Simulation summary

| Formula | Symmetry | System | Theory | r2SCAN logarithmically averaged phonon energy ħω_log at a doping of 0.1 holes per atom [meV] |
|---|---|---|---|---|
| MgP₂ | I4₁22 | carriers: holes, per-atom: 0.1 | r2SCAN meta-GGA | 17.6 |